cubic Co8 In4 Y1 Zr3 [Pm-3m] / r2SCAN / density: 8.39 g/cm³ / energy above competing phases: 58 meV/atom / cohesive energy: 4.55 eV/atom / states at Fermi level: 0.28 per eV per atom
trigonal F18 Mn5 Ni3 Zn1 [P321] / r2SCAN+U / density: 4.38 g/cm³ / energy above competing phases: 25 meV/atom
CaFe2As2 [I4/mmm] / r2SCAN / density: 5.39 g/cm³ / cohesive energy: 4.01 eV/atom / states at Fermi level: 0.11 per eV per atom
TlBrO3 [R3m] / rev-vdW-DF2 / density: 6.24 g/cm³